{"formula": "zinc-blende GaAs", "sg": "#216", "case": "Fe interstitial, charge +1, spin 3/2, about C3v symmetry, nucleus: As with 4 Ga at 2.47 to 2.53 Å and 1 Fe at 2.78 Å, 2.78 Å from the atom with the most spin, mean of 3 alike", "xc": "PBEsol on HSE06 geometries", "quadrupole coupling constant e²qQ/h of ⁷⁵As [MHz]": 25.4, "integrated spin magnetization in the atom's Voronoi volume [electrons]": 0.032}